Computed values

Formula  Symmetry  Method  Result  experiment
V4N3  I4/mmm  DFT-r2SCAN  resistivity times mean free path along worst axis 17.9 ×10⁻¹⁶ Ω m²  -
Rb4Pu3SnTe8  R-3m  r2SCAN+rVV10  magnetisation 0.27 T; spin polarisation at Fermi level 81 %  -
InCuRhTi  F-43m  DFT-r2SCAN  interband ε2 (0.5 eV) 21; interband ε2 (0.75 eV) 4.9; interband ε2 (1 eV) 20; interband ε2 (1.25 eV) 31; interband ε2 (1.5 eV) 27; interband ε2 (2 eV) 20  -
La2Pd3Cu  Pmm2  DFT-r2SCAN  mean interband ε2 from 800 to 2500 nm 25  -
Pd14AgSb  P4/mmm  DFT-r2SCAN  field gradient Vzz (Ag) -0.14 ×10²¹ V/m²; field gradient's asymmetry (Ag) 0.00; field gradient Vzz (Sb) -2.33 ×10²¹ V/m²; field gradient's asymmetry (Sb) 0.00; quadrupole coupling size (Sb) 30.6 MHz; highest NQR line (Sb) 9.19 MHz  -
ErI3  C2/m  r2SCAN+rVV10  energy of formation -1.60 eV per atom  ErI3 (β): formation enthalpy = -140 kcal/mol (298 K)
AuRh2Y  P4/mmm  DFT-r2SCAN  wavelength (dip in reflectance) 560 nm; reflectance (dip in reflectance) 47 %  -
ordered Ga0.2Al0.8  R-3m  DFT-r2SCAN  mean Bader charge (Ga) -0.46 e; mean Bader charge (Al) 0.12 e  -